Simulation summary

bare Co(0001), surface Co atom (bonded to H and 9 Co, and to Si of the adsorbate; 0.1 Å above the adsorbate-free surface's top heavy atom) beside reacted SiHCl3 (split into Cl2Si (on Co), H (on Co) and Cl (on Co)), coverage 1.19 per nm² / r2SCAN ΔSCF on r2SCAN+rVV10 geometries (remark: its lab check passed, but had no case like this; other products may be lower; about the mean of a spin-split line) / Co 2p3/2 binding energy shift relative to the substrate peak: -0.06 eV / Co 2p3/2 initial-state shift vs. the substrate line: -0.16 eV / final-state relaxation term in BE(Co 2p3/2) − BE(substrate Co 2p3/2): 0.10 eV
clean Si-Co-Si trilayer-terminated CoSi₂(111), surface Co atom (bonded to 7 Si, and to Si of the adsorbate; 0.4 Å below the adsorbate-free surface's top heavy atom) beside reacted SiH(NMe2)3 (split into C6H18N3Si (on Co and Si) and H (on Co)), coverage 0.91 per nm² / RPBE ΔSCF on r2SCAN+rVV10 geometries (remark: its lab check passed, but had no case like this; other products may be lower) / Co 2p3/2 binding energy shift relative to the substrate peak: 0.30 eV